Crystal; Symmetry; System; Method; Remark; Result
amorphous HfO2 capped with amorphous La2O3; -; "Hf atom (bonded to 8 O at 2.11 to 2.49 Å; 4.4 Å into the amorphous HfO2 from the interface) in a stack"; HSE06 ΔSCF; "atoms' shifts narrowly missed their lab check; one small model of the interface; the frozen core made Hf's shifts 21% too large in test molecules"; EB − ⟨EB⟩ for Hf 4f (average taken inside the amorphous HfO2) 0.27 eV
m-phase HfO2(001) on an amorphous SiO2 layer; -; "Hf atom (bonded to 1 H at 2.00 Å and 7 O at 2.06 to 2.31 Å; bonded to the added H; 4.1 Å into the monoclinic HfO2 from the interface) at interstitial H (charge -1; 4.5 Å into the monoclinic HfO2 from the interface) in a stack"; HSE06 ΔSCF; "atoms' shifts narrowly missed their lab check; one small model of the interface; the frozen core made Hf's shifts 21% too large in test molecules"; Hf 4f core-level shift relative to the same atom in the defect-free structure -0.53 eV
metal-insulator-metal stack (amorphous HfO2, TiN(001) electrodes, O excess of 5.2 atoms/nm²); -; "Hf atom (bonded to 6 O at 2.05 to 2.19 Å; 3.0 Å from the defect's centre; 2.9 Å into the amorphous HfO2 from the electrode's outer plane) at an N vacancy (in the electrode's outer plane) in a stack"; LAK ΔSCF on r2SCAN geometries; "atoms' shifts narrowly missed their lab check; one small model of the interface; the stack has a lower, rebuilt form; atoms move off their sites; the shift's zero is unsure by a few tenths of an eV; the frozen core made Hf's shifts 21% too large in test molecules"; EB(Hf 4f) − ⟨EB⟩(Hf 4f in defect-free amorphous HfO2, 3–5.5 Å from the metal) 0.26 eV
monoclinic HfO2; P21/c; Mo on Hf's site, charge +2, atom: Hf with 7 O at 2.03 to 2.22 Å, 4.0 Å from the defect; r2SCAN ΔSCF; "such values missed their lab check, which had only other elements; the frozen core may make Hf's shifts 10 to 20% too large"; "Hf 4f binding energy shift with respect to the pristine bulk 0.56 eV; initial-state contribution to the Hf 4f core-level shift relative to the perfect crystal 0.58 eV; final-state contribution to the Hf 4f core-level shift relative to the perfect crystal -0.02 eV"
amorphous InGa3Zn2O8 capped with amorphous HfO2; -; "Hf atom (bonded to 6 O at 2.03 to 2.25 Å; 1.1 Å into the amorphous HfO2 from the interface) in a stack"; HSE06 ΔSCF; "atoms' shifts narrowly missed their lab check; one small model of the interface; the frozen core made Hf's shifts 21% too large in test molecules"; EB − ⟨EB⟩ for Hf 4f (average taken inside the amorphous HfO2) 0.23 eV
amorphous HfO2 between Ru(0001) electrodes; -; "Hf atom (bonded to 6 O at 2.01 to 2.23 Å; 3.1 Å into the amorphous HfO2 from the electrode's outer plane) in a stack"; r2SCAN ΔSCF; "atoms' shifts narrowly missed their lab check; one small model of the interface; the stack has a lower, rebuilt form; the shift's zero is unsure by a few tenths of an eV; the frozen core made Hf's shifts 21% too large in test molecules"; Hf 4f core-level shift with respect to the mean binding energy in a-HfO2 3–5.5 Å from the metal -0.19 eV
HfO2 on GaAs(110); -; "Hf atom (bonded to 7 O at 2.01 to 2.24 Å; 3.0 Å into the amorphous HfO2 from the interface) in a stack"; HSE06 ΔSCF; "atoms' shifts narrowly missed their lab check; one small model of the interface; the frozen core made Hf's shifts 21% too large in test molecules"; EB − ⟨EB⟩ for Hf 4f (average taken inside the amorphous HfO2) -0.16 eV
monoclinic HfO2(010) between Mo(110) electrodes with 5.6 more O per nm²; -; "Hf atom (bonded to 6 O at 2.02 to 2.19 Å and 1 Mo at 3.65 Å; 2.0 Å from the defect's centre; 3.1 Å into the monoclinic HfO2(010) from the electrode's outer plane) at an O vacancy (1.9 Å into the monoclinic HfO2(010) from the electrode's outer plane) in a stack"; PBEsol ΔSCF on r2SCAN geometries; "atoms' shifts narrowly missed their lab check; one small model of the interface; a final state screened by an electron from the metal, up to 1 eV under the poorly screened one; the frozen core made Hf's shifts 21% too large in test molecules"; "Hf 4f core-level shift relative to the same atom in the defect-free structure -0.05 eV; Hf 4f initial-state shift referenced to the same atom without the defect 0.27 eV; contribution of final-state screening to the hafnium 4f XPS shift compared with the same atom without the defect -0.32 eV"